Yb2MnS4 thiospinel, Yb_Mn⁰ defect, 28-atom cell; PBEsol (remark: doubtful); D(E) averaged from about 0.4 eV below to about 0.4 eV above E_F: 2.616 states/eV per atom; spin polarisation near the Fermi level: 69.64 %; total magnetization of the cell: 7 μB
Ge5Si2C (Cmm2), neutral Si vacancy, 32-atom cell; HSE12s; D(E) averaged from about 0.4 eV below to about 0.4 eV above E_F: 0.175 states/eV per atom